Simulation summary

## ordered MgSn0.5Si0.5P2 (I-4, No. 82)
r²SCAN results
hole effective mass (harmonic mean over directions): 0.450 m₀
arithmetic mean of the Voigt and Reuss shear moduli: 33.92 GPa
E_Hill: 87.78 GPa
largest normal-mode wavenumber at the simulation cell's Brillouin-zone center: 462.1 1/cm
formation energy referenced to the I-42d phases of MgSiP2 and MgSnP2: 4.572 meV atom⁻¹
polycrystalline Poisson's ratio ν (Hill average): 0.294

## MgCdZn2S4 (I-42m)
LDA results
hole effective mass (harmonic mean over directions): 0.410 m₀

## B2CS (I-42d, No. 122)
LDA results
hole effective mass (harmonic mean over directions): 0.326 m₀

## Rb2KInI4 (P2/m)
SCAN results
remark: doubtful
hole effective mass (harmonic mean over directions): 1.613 m₀

## AgCs2Br (P4/mmm, No. 123)
r²SCAN results
hole effective mass (harmonic mean over directions): 0.377 m₀

## SnHgCd2S4 (Pmm2, No. 25)
WC results
hole effective mass (harmonic mean over directions): 1.229 m₀

## Na2HgBr3Cl (Cm)
r²SCAN results
remark: doubtful
hole effective mass (harmonic mean over directions): 1.236 m₀

## Al4BSb5 (Imm2, No. 44)
PBEsol results
hole effective mass (harmonic mean over directions): 0.148 m₀
arithmetic mean of the Voigt and Reuss shear moduli: 33.33 GPa
E_Hill: 84.20 GPa
polycrystalline Poisson's ratio ν (Hill average): 0.263
Vickers hardness (empirical model): 5.033 GPa

## TaRbOBr4 (C2, No. 5)
MVS results
remark: doubtful
hole effective mass (harmonic mean over directions): 1.696 m₀

## Al2Mg2CaN4 (Cm, No. 8)
r²SCAN results
hole effective mass (harmonic mean over directions): 1.130 m₀

## ordered LuTa0.5Nb0.5O4 (I-4, No. 82)
N12 results
hole effective mass (harmonic mean over directions): 2.099 m₀

## BaGeF6 (R-3, No. 148)
optPBE-vdW results
hole effective mass (harmonic mean over directions): 4.396 m₀
arithmetic mean of the Voigt and Reuss shear moduli: 9.24 GPa
E_Hill: 24.61 GPa
elastic constant C11: 44.38 GPa
elastic constant C12: 16.24 GPa